Calculated properties

formula & system & functional & remark & ΔE_seg referenced to the centre of the slab (negative favours segregation) [eV per N] \\
\hline
freestanding (110)-oriented rutile SnO2 (P42/mnm) film 6 cation layers thick & 2×1 cell, bare, doped with 2 N for O and 1 O vacancy per 43 Å² cell, dopants in the second cation layer & LDA on r²SCAN+rVV10 geometries & the same calculation in r2SCAN+rVV10 missed its lab check & -0.131 \\
a free-standing (111) film of 6 cation layers cut from polar orthorhombic (Pca21) HfO2 & polar axis c, with 1 × (OH⁻ added on the positive face and H⁺ added on the negative face), doped with 2 N for O and 1 O vacancy per 45 Å² cell, dopants in the outermost cation layer at the polarization's negative face & one-shot HSE06 on r²SCAN+rVV10 orbitals and geometries & the same calculation in r2SCAN+rVV10 missed its lab check; includes a lasting rearrangement of the host; the doped film is only metastable with the dopants in the middle & -0.765 \\
a free-standing (111) film of 6 cation layers cut from polar orthorhombic (Pca21) ZrO2 & polar axis c, with 1 × (OH⁻ added on the positive face and H⁺ added on the negative face), doped with 2 N for O and 1 O vacancy per 46 Å² cell, dopants in the outermost cation layer at the polarization's positive face & r²SCAN on r²SCAN+rVV10 geometries & the same calculation in r2SCAN+rVV10 missed its lab check; includes a lasting rearrangement of the host; the doped film is only metastable with the dopants in the middle & -0.958 \\
freestanding Hf0.5Zr0.5O2 membrane with (101) faces and 6 cation layers, derived from the tetragonal P42/nmc polymorph & indexed on a 3.6 × 3.6 × 5.2 Å cell, Hf and Zr in alternate planes, bare, doped with 1 N for O and 1 F for O per 45 Å² cell, dopants in the second cation layer & LDA on r²SCAN+rVV10 geometries & the same calculation in r2SCAN+rVV10 missed its lab check; the doped film is only metastable; the doped film is only metastable with the dopants in the middle & -0.143 \\